Simulation summary

When neutral V_{Ti} in TiHf2CN2 (#164) (24 atoms per supercell) is calculated with r²SCAN, the mean radial shift ⟨Δr⟩ of the defect's first neighbours (negative if inward) is 0.107 Å and the greatest distance moved by any host atom is 0.107 Å.